A free-standing (112̄0) slab, 0.85 nm thick, of Al₃Ir (space group P6₃/mmc, hexagonal) (4 atomic layers, 300 K, current along [1-100]) was studied in PBEsol on rescaled r2SCAN geometries (remark: not checked against measurements), where its ballistic conductance per width (Fermi level shifted by -0.2 eV) equals 5.38 G₀/nm, its ballistic conductance per width (Fermi level shifted by -0.1 eV) equals 4.87 G₀/nm, its ballistic conductance per width (Fermi level shifted by +0.1 eV) equals 4.37 G₀/nm and its ballistic conductance per width (Fermi level shifted by +0.2 eV) equals 4.53 G₀/nm.